formula, space group, theory, cell volume per atom [Å³ per atom]
MgZnC, "P42/mmc, tetragonal", PET-OMat-S (machine-learned potential), 13